First-principles data

Q: What does DFT-PBEsol give for a single F atom adsorbed on Ir(100) (remark: the same calculation in r2SCAN+rVV10 missed its lab check on barriers)?
A: The minimum activation energy for surface diffusion by hopping is 0.223 eV.

Q: What does LC-ωPBE-D3(BJ)/SMD//B3LYP-D4 give for Si–Si bond oxidation in Si(SiH3)F2-SiH3 (Si cluster model) by aqueous HO2⁻ (1 additional explicit water molecule(s), etchant 1 mol/L, stepwise oxidation) (remark: this method missed its lab check; with so few waters the barrier may be far off)?
A: The free energy of activation ΔG_act (25 °C, max. rise from reactants or any prior minimum) is 41.2 kJ/mol and the log10 of the Eyring rate constant per bond (s⁻¹) at 25 °C and 1 M etchant is 5.6.